Simulation summary

We ran OFR2 on Sb substituting for As (site 2 of 3) in InGa6As7 in R3 (1 in 14) (remark: doubtful: it includes the strain energy of another functional's geometry) and found that its ΔE_sub is 0.62 eV.